1. SrTi2SnO6 [Fm-3m], on the lattice of BaTi2SnO6: DFT-PBEsol mean distance to the nearest neighbour 2.131 Å, mean distance from the Sr site to its 12 nearest neighbours 2.783 Å